Simulation summary

HSE06 predicts that the complex formed by carbon substituting for nitrogen and zinc substituting for aluminum in wurtzite aluminum nitride (charge -1, spin 1/2, about C3v symmetry, nucleus: N with 3 Al at 1.85 to 1.86 Å and 1 Zn at 2.00 Å, 3.3 Å from the atom with the most spin, mean of 3 alike) has a principal ¹⁴N hyperfine value (smallest in size) of 2.41 MHz, a principal ¹⁴N hyperfine value (middle in size) of 2.43 MHz, a principal ¹⁴N hyperfine value (largest in size) of 9.32 MHz and a core-polarization part of the isotropic ¹⁴N hyperfine coupling of -2.13 MHz.

HSE06 gives Fe on Ga's site next to Li on Ga's site in wurtzite GaN in P63mc (charge +1, spin 3, about Cs symmetry, nucleus: N with 1 Fe at 1.84 Å, 2 Ga at 1.96 Å and 1 Li at 2.04 Å, 1.84 Å from the atom with the most spin) (remark: may be spin-contaminated) a principal ¹⁴N hyperfine value (smallest in size) of 4.55 MHz, a principal ¹⁴N hyperfine value (middle in size) of -5.54 MHz, a principal ¹⁴N hyperfine value (largest in size) of 6.13 MHz and a core-polarization part of the isotropic ¹⁴N hyperfine coupling of 1.99 MHz.

HSE06 predicts that the complex formed by magnesium substituting for silicon and phosphorus substituting for silicon in beta-silicon nitride (charge 0, spin 1/2, about C1 symmetry, nucleus: N with 2 Si at 1.74 Å and 1 Mg at 2.00 Å, with the most spin) has a principal ¹⁴N hyperfine value (smallest in size) of -11.9 MHz, a principal ¹⁴N hyperfine value (middle in size) of -12.1 MHz, a principal ¹⁴N hyperfine value (largest in size) of 95.9 MHz and a core-polarization part of the isotropic ¹⁴N hyperfine coupling of -35.4 MHz.

HSE06 predicts that the complex formed by carbon substituting for nitrogen and carbon substituting for nitrogen in h-boron nitride (at the measured lattice, charge -1, spin 1/2, about C2v symmetry, nucleus: N with 3 B at 1.43 to 1.46 Å, 2.53 Å from the atom with the most spin, mean of 2 alike) has a principal ¹⁴N hyperfine value (smallest in size) of -0.22 MHz, a principal ¹⁴N hyperfine value (middle in size) of -0.57 MHz, a principal ¹⁴N hyperfine value (largest in size) of 2.99 MHz and a core-polarization part of the isotropic ¹⁴N hyperfine coupling of -1.17 MHz.